| formula | symmetry | case | theory | remark | surface energy per unit area [J m-2] | measured |
|---|---|---|---|---|---|---|
| (110)-oriented Na₃AlP₂ surface | #72 | - | r²SCAN | - | 0.54 | - |
| (001)-oriented Ca₂Fe₂N₃ surface | #12 | - | r²SCAN | - | 1.06 | - |
| Y2(SO4)3 | R-3c | (01-12) surface | r²SCAN | - | 0.47 | - |
| (112)-oriented Hg₂CdSe₂S surface | #8 | - | r2SCAN+rVV10 | - | 0.38 | - |
| (0001)-oriented Al surface | #194 | - | r²SCAN | perhaps lowered by a distortion | 0.73 | Al (Fm-3m): mean surface energy 0.98 J/m² |
| (530)-oriented LaNi₂Al₃ surface | #63 | spin-paired calculation | r²SCAN | - | 1.63 | - |
| (013)-oriented Mo₂BeB surface | #38 | - | r²SCAN | - | 3.50 | - |
| Zr6Ni16Si7 | Fm-3m | (110) surface, no spin | r²SCAN | - | 2.28 | - |
| AgCd2GaSe4 | I-42m | (110) surface | r2SCAN+rVV10 | - | 0.48 | - |
| HfZrTi2As2 | I4mm | (114) surface | r²SCAN | - | 1.93 | - |
| (010)-oriented ZrV₄₇N₂₄ surface | #8 | - | r²SCAN | - | 2.98 | - |
| (11̄0)-oriented Sr₈P₅F surface | #1 | - | r2SCAN+rVV10 | may be polar | 0.71 | - |